Within r2SCAN+D4, TeS4O14 in No. 14 is found to have a lattice energy of 201.7 kJ/mol.

Within r2SCAN+rVV10, AlP3F18 in No. 155 is found to have a lattice energy of 102.0 kJ/mol.